rVV10 gives triclinic C32H22CuN8O4S4 in P1 (at 2 GPa) a net magnetic moment μ of 0.0 Bohr magnetons per atom.
LDA predicts that Y2TiIrSi2 in P-4m2 has a net magnetic moment μ of 0.0 Bohr magnetons per atom.
r²SCAN predicts that orthorhombic Zr2Co2Li in Immm has a lattice parameter a of 4.078 angstrom, a b lattice parameter of 5.265 angstrom, a c of 7.257 angstrom, a ρ_calc of 6.549 g cm⁻³, an average distance from each atom to its closest neighbor of 2.437 angstrom and a shortest Zr nearest-neighbour distance of 2.570 angstrom.
GGA-PBEsol gives monoclinic Mn2Ir in C2/m a ρ_calc of 14.37 g cm⁻³, a b lattice parameter of 2.597 angstrom, a conventional-cell β of 104.6 deg and a ⟨d⟩ from the Mn site to its 13 NNs of 2.603 angstrom.